Q: What does DFT-PBEsol give for a neutral Pt vacancy defect (next to 3 Ca and 6 Ge) in CaPtGe (space group P31m, trigonal) (27-atom supercell)?
A: The density of states within about 0.4 eV of the Fermi energy is 0.530 states/eV per atom.